Computed values

ordered Hf0.5Zr2.5Al (space group Pbam) by r2SCAN => nearest neighbours (Zr–Al) 3.07 Å, nearest neighbours (Hf–Al) 3.08 Å, nearest neighbours (Hf–Zr) 3.08 Å, nearest neighbours (Zr–Zr) 3.08 Å
Ba2AuZrTe5 (space group Cmc21) by r2SCAN+rVV10 => nearest neighbours (Au–Te) 2.72 Å, nearest neighbours (Zr–Te) 2.93 Å, nearest neighbours (Ba–Te) 3.39 Å
Na2SrThF8 (space group I-4m2) by r2SCAN => nearest neighbours (Th–F) 2.33 Å, nearest neighbours (Na–F) 2.46 Å, nearest neighbours (Sr–F) 2.47 Å
Rb2PaNp2Se6 (space group C2/m) by r2SCAN+rVV10 => nearest neighbours (Pa–Se) 2.87 Å, nearest neighbours (Np–Se) 2.95 Å, nearest neighbours (Rb–Se) 3.44 Å
Th4PSe2S (space group P2/m) by r2SCAN+rVV10 => nearest neighbours (Th–P) 2.85 Å, nearest neighbours (Th–S) 2.85 Å, nearest neighbours (Th–Se) 3.00 Å
TiTa6Ru5 (space group Cmmm) by r2SCAN => nearest neighbours (Ti–Ta) 2.71 Å, nearest neighbours (Ta–Ru) 2.72 Å
AgSb4Te7 (space group P-3m1) by r2SCAN+rVV10 => nearest neighbours (Ag–Te) 2.94 Å, nearest neighbours (Sb–Te) 2.99 Å
La2PtGa5 (space group Cmcm) by r2SCAN => nearest neighbours (Ga–Ga) 2.50 Å, nearest neighbours (Pt–Ga) 2.51 Å, nearest neighbours (La–Ga) 3.23 Å
ZnInGaTe2S2 (space group P1) by r2SCAN+rVV10 => nearest neighbours (Ga–S) 2.30 Å, nearest neighbours (Zn–S) 2.34 Å, nearest neighbours (In–S) 2.50 Å, nearest neighbours (Ga–Te) 2.62 Å
Sc6CoCu5 (space group Immm) by r2SCAN => nearest neighbours (Sc–Cu) 2.75 Å, nearest neighbours (Sc–Co) 2.76 Å
Sr3RhSb3 (space group C2/m) by r2SCAN+rVV10 => nearest neighbours (Rh–Sb) 2.59 Å, nearest neighbours (Sb–Sb) 2.86 Å, nearest neighbours (Sr–Sb) 3.25 Å
TiW4B6 (space group Cmmm) by r2SCAN => nearest neighbours (B–B) 1.75 Å, nearest neighbours (W–B) 2.31 Å, nearest neighbours (Ti–B) 2.37 Å